* SiH4(ads) on clean Ir(111), coverage 0.98 per nm², reacted: split into SiH (on Ir) and 3 × H (on Ir), 3 Si-H bonds opened: RPBE shortest bond length between an Si atom of the adsorbate and an Ir atom of the surface 2.31 angstrom